Computed values

| Formula | Method | Interfacial separation [Å] |
|---|---|---|
| TiAl(101)–MgF2(101) interface | r2SCAN+rVV10 | 2.24 |